DFT results

With HSE, we obtain for CsNaZnS₂ (space group I4̄m2) a Θ_D (elastic) of 216.3 K. Calculations on MoPtNi₂ (space group I4/mmm) with SevenNet-0 (machine-learned potential) (remark: doubtful: it relaxed to a cell whose proportions differ from the given one's by over 8%) yield a Θ_D (elastic) of 296.0 K. With GGA-PBEsol, we obtain for SrCa₂Te₃ (space group P3̄m1) a Θ_D (elastic) of 234.3 K. With GGA-PBEsol, we obtain for NaYSeTe (space group R3m) a Θ_D (elastic) of 237.4 K. With GGA-PBEsol, we obtain for RhNiMg₂ (space group P4/mmm) a Θ_D (elastic) of 430.2 K. Calculations on CuAu4Sn (space group C2/m) with r²SCAN yield a Θ_D (elastic) of 147.6 K. Calculations on Ti₂CN₄ (space group P3̄m1) with GGA-PBEsol yield a Θ_D (elastic) of 420.9 K. Calculations on Ba₄PtP (space group P2/m) with GGA-PBEsol yield a Θ_D (elastic) of 96.63 K. Calculations on Hg₂Pd₃ (space group C2/m) with GGA-PBEsol yield a Θ_D (elastic) of 211.3 K. Calculations on Cd₄SeS₂Te (space group Cm) with Stillinger-Weber (force field) yield a Θ_D (elastic) of 262.5 K. With GGA-PBEsol, we obtain for Ca₃Zn₃BiP₂H₃ (space group R3) a Θ_D (elastic) of 353.5 K. With HSE, we obtain for Ca₃PIBr₂ (space group P4/mmm) a Θ_D (elastic) of 279.1 K. Calculations on Ti₂NbIr (space group Ama2) with GGA-PBEsol yield a Θ_D (elastic) of 344.4 K. Calculations on Ir₅Pt (space group Cmmm) with GGA-PBEsol yield a Θ_D (elastic) of 415.6 K. With HSE12s, we obtain for W₂IrCo (space group I4/mmm) a Θ_D (elastic) of 426.3 K. Calculations on Ti₂NiAu (space group P4mm) with HSEsol yield a Θ_D (elastic) of 365.4 K. With GGA-PBEsol, we obtain for calcium wolframate (space group P2/c) a Θ_D (elastic) of 332.0 K. As measured, CaWO4 (tetragonal, I41/a) has a Debye temperature of 349.1 K (293 K, from elastic constants, Hill average of single-crystal elastic constants). With GGA-PBEsol, we obtain for YLuNbAsO₈ (space group I4̄m2) a Θ_D (elastic) of 412.1 K. With GGA-PBEsol, we obtain for Sn2Pb2S3Se (space group Pmmm) a Θ_D (elastic) of 240.0 K. Calculations on Li2Be2PSb (space group P4mm) with GGA-PBEsol yield a Θ_D (elastic) of 377.0 K. With GGA-PBEsol, we obtain for Sr₂HgO₂Br₂ (space group C2/m) a Θ_D (elastic) of 190.1 K. Calculations on ScHfRuCu (space group F-43m) with GGA-PBEsol yield a Θ_D (elastic) of 300.1 K. Calculations on Ta₅Ru₃ (space group Cmmm) with HSE yield a Θ_D (elastic) of 365.8 K. With GGA-PBEsol, we obtain for MgZn₂In₂O₆ (space group R3m) a Θ_D (elastic) of 407.2 K.